Calculations on InBr2I (P-1, No. 2) (2 GPa) with PET-OMat-S+D3(BJ) (machine-learned potential) yield a frequency of the lowest Γ-point optical mode (negative values denote imaginary frequencies) of 38.24 1/cm.

Calculations on TiMoPtNi (Pmmm) with DFT-PBEsol yield a frequency of the lowest Γ-point optical mode (negative values denote imaginary frequencies) of 134.4 1/cm, a total EPC strength λ of 0.381 and an electronic mean free path at T = 300 K of 5.849 nm.